Calculated properties

According to r²SCAN, the rhombohedral Zr3N2(11-20) surface (R3m, rhombohedral) (6.4 Å thin film) has a density of states within about 0.2 eV of the Fermi level of 0.758 states/eV per atom.
At the GGA-PBEsol level, a (11-20) film of BaPdAgZn (about 9 Å thick) shows a density of states within about 0.2 eV of the Fermi level of 0.385 states/eV per atom.
According to GGA-PBEsol, the (10-10) surface of Sr2Au3Al6 (P-62m) (20.6 Å film) has a density of states within about 0.2 eV of the Fermi level of 0.487 states/eV per atom.
At the GGA-PBEsol level, the orthorhombic Nb2CuSi2(1 0 0) surface (Immm, orthorhombic) (3.7 Å thin film) shows a density of states within about 0.2 eV of the Fermi level of 1.041 states/eV per atom.